amorphous-phase HfO<sub>2</sub>, reaction Hf-O + H2O → Hf-OH + H-O of one molecule with one Hf-O bond, at one 1.92 Å bond picked for a low transition state and for a low product, with the attacked Hf bonded to 7 O, and the leaving O to 2 Hf at an angle of 113° to the bond, in the product; r²SCAN+rVV10 (remark: a learned potential made the glass; other bonds change too; the attacked bond doesn't fully break); internuclear distance r between the attacked hafnium and the leaving oxygen: 2.07 angstrom; distance between the attacked Hf and the O of the molecule: 2.19 angstrom; distance of the transferred hydrogen atom from the molecule's oxygen atom: 1.96 angstrom; distance between the leaving O and the transferred H: 0.97 angstrom
amorphous-phase HfAl<sub>2</sub>O<sub>5</sub>, reaction Hf-O + HF → Hf-F + H-O of one molecule with one Hf-O bond, at one 2.01 Å bond picked for a low transition state, with the attacked Hf bonded to 6 O, and the leaving O to 2 Al and 1 Hf at angles of 107° and 136° to the bond, in the product; r²SCAN+rVV10 (remark: a learned potential made the glass; other bonds change too; the molecule falls apart with no barrier; the attacked bond doesn't fully break); internuclear distance r between the attacked hafnium and the leaving oxygen: 2.22 angstrom; distance between the attacked Hf and the F of the molecule: 2.08 angstrom; distance of the transferred hydrogen atom from the molecule's fluorine atom: 1.54 angstrom; distance between the leaving O and the transferred H: 1.01 angstrom
amorphous-phase HfSiO<sub>4</sub>, reaction Hf-O + H2O → Hf-OH + H-O of one molecule with one Hf-O bond, at one 2.07 Å bond picked as typical, with the attacked Hf bonded to 6 O, and the leaving O to 3 Hf at angles of 98° and 138° to the bond, with the molecule beside it, before it reacts; r²SCAN+rVV10 (remark: a learned potential made the glass; other bonds change too); internuclear distance r between the attacked hafnium and the leaving oxygen: 2.08 angstrom; distance between the attacked Hf and the O of the molecule: 5.41 angstrom; distance of the transferred hydrogen atom from the molecule's oxygen atom: 0.99 angstrom; distance between the leaving O and the transferred H: 6.54 angstrom
amorphous-phase Hf<sub>2</sub>Si<sub>2</sub>O<sub>5</sub>N<sub>2</sub>, reaction Hf-O + HF → Hf-F + H-O of one molecule with one Hf-O bond, at one 2.04 Å bond picked for a low transition state, with the attacked Hf bonded to 2 N and 3 O, and the leaving O to 3 Hf at angles of 100° and 143° to the bond, with the molecule beside it, before it reacts; r²SCAN+rVV10 (remark: a learned potential made the glass); internuclear distance r between the attacked hafnium and the leaving oxygen: 2.03 angstrom; distance between the attacked Hf and the F of the molecule: 2.54 angstrom; distance of the transferred hydrogen atom from the molecule's fluorine atom: 0.96 angstrom; distance between the leaving O and the transferred H: 2.98 angstrom